First-principles data

- Ba<sub>5</sub>Bi<sub>5</sub>O<sub>13</sub> (C2): r2SCAN meta-GGA number of electrons in occupied 5p states per Ba atom 5.9, occupied Ba 5p band center relative to the valence band maximum -12.32 eV, number of electrons in occupied 6s states per Bi atom 1.5, occupied Bi 6s band center relative to the valence band maximum -9.13 eV, number of electrons in occupied 6p states per Bi atom 1.5, occupied Bi 6p band center relative to the valence band maximum -4.27 eV
- La<sub>5</sub>PdGa<sub>4</sub> (P4/mmm): r2SCAN meta-GGA number of electrons in occupied 5d states per La atom 2.2, centroid of the occupied La 5d PDOS (E<sub>F</sub> = 0) -1.99 eV, number of electrons in occupied 4f states per La atom 0.2, centroid of the occupied La 4f PDOS (E<sub>F</sub> = 0) -1.24 eV, number of electrons in occupied 4d states per Pd atom 9.2, centroid of the occupied Pd 4d PDOS (E<sub>F</sub> = 0) -3.19 eV
- C<sub>8</sub>H<sub>24</sub>N<sub>4</sub>P<sub>4</sub> (I4<sub>1</sub>/a): r²SCAN+rVV10 number of electrons in occupied 2p states per N atom 4.4, occupied N 2p band center relative to the valence band maximum -2.49 eV
- ZnMnTeO<sub>6</sub> (P-31c): r²SCAN+U number of electrons in occupied 3d states per Zn atom 9.9, occupied Zn 3d band center relative to the valence band maximum -4.11 eV, number of electrons in occupied 3d states per Mn atom 4.8, occupied Mn 3d band center relative to the valence band maximum -3.75 eV, number of electrons in occupied 5s states per Te atom 0.7, occupied Te 5s band center relative to the valence band maximum -9.49 eV
- YAgSe<sub>2</sub> (P2<sub>1</sub>2<sub>1</sub>2<sub>1</sub>): r2SCAN meta-GGA number of electrons in occupied 4d states per Ag atom 9.8, occupied Ag 4d band center relative to the valence band maximum -3.56 eV, number of electrons in occupied 4d states per Y atom 1.8, number of electrons in occupied 4p states per Se atom 4.8, occupied Se 4p band center relative to the valence band maximum -2.66 eV
- Zr<sub>2</sub>V<sub>4</sub>Zn<sub>3</sub>C<sub>3</sub> (C2/c): r2SCAN meta-GGA number of electrons in occupied 2p states per C atom 3.3, centroid of the occupied C 2p PDOS (E<sub>F</sub> = 0) -4.11 eV
- HfNiIrAl (F-43m): r2SCAN meta-GGA number of electrons in occupied 5d states per Hf atom 3.1, centroid of the occupied Hf 5d PDOS (E<sub>F</sub> = 0) -3.50 eV, number of electrons in occupied 3d states per Ni atom 8.8, centroid of the occupied Ni 3d PDOS (E<sub>F</sub> = 0) -2.57 eV, number of electrons in occupied 5d states per Ir atom 8.0, centroid of the occupied Ir 5d PDOS (E<sub>F</sub> = 0) -3.62 eV
- Bi<sub>6</sub>MoO<sub>12</sub> (R-3): r2SCAN meta-GGA number of electrons in occupied 2p states per O atom 5.0, occupied O 2p band center relative to the valence band maximum -2.61 eV
- C<sub>10</sub>H<sub>11</sub>Br<sub>2</sub>CuNO<sub>5</sub>S (P-1): r²SCAN+rVV10 number of electrons in occupied 4p states per Br atom 5.0, occupied Br 4p band center relative to the valence band maximum -2.92 eV
- Y2Cu2Al3 (C2/m): r2SCAN meta-GGA number of electrons in occupied 4d states per Y atom 2.2, centroid of the occupied Y 4d PDOS (E<sub>F</sub> = 0) -1.94 eV, number of electrons in occupied 3d states per Cu atom 9.7, centroid of the occupied Cu 3d PDOS (E<sub>F</sub> = 0) -3.66 eV, number of electrons in occupied 3p states per Al atom 2.5, centroid of the occupied Al 3p PDOS (E<sub>F</sub> = 0) -2.86 eV
- TaSbO4 (Pna21): r2SCAN meta-GGA number of electrons in occupied 5d states per Ta atom 2.3, occupied Ta 5d band center relative to the valence band maximum -4.05 eV, number of electrons in occupied 5s states per Sb atom 1.6, occupied Sb 5s band center relative to the valence band maximum -5.83 eV, number of electrons in occupied 5p states per Sb atom 1.4, occupied Sb 5p band center relative to the valence band maximum -3.68 eV
- Ba<sub>3</sub>NiSn<sub>4</sub> (Pmmn): r2SCAN meta-GGA number of electrons in occupied 5p states per Ba atom 6.0, centroid of the occupied Ba 5p PDOS (E<sub>F</sub> = 0) -14.35 eV, number of electrons in occupied 3d states per Ni atom 9.0, centroid of the occupied Ni 3d PDOS (E<sub>F</sub> = 0) -1.49 eV, number of electrons in occupied 5s states per Sn atom 1.6, centroid of the occupied Sn 5s PDOS (E<sub>F</sub> = 0) -7.14 eV